Computed values

optB88-vdW//rev-vdW-DF2 run on the reaction Ir(cyclo[C(CH2)CHCHCHCH])* → Ir* + cyclo[C(CH2)CHCHCHCH]* on Ir(111) (remark: the same calculation in rev-vdW-DF2 missed its lab check) finished: activation barrier from the adsorbed reactant = 1.14 eV
optB88-vdW//rev-vdW-DF2 run on surface reaction Al(Me-amd)I(ads) → Al(Me-amd)(ads) + I(ads) on RhAl(110) with mixed Al/Rh termination, Me-amd: N,N'-dimethylacetamidinate (remark: the same calculation in rev-vdW-DF2 missed its lab check; a pose with a barely broken bond is lower) finished: activation barrier from the adsorbed reactant = 0.03 eV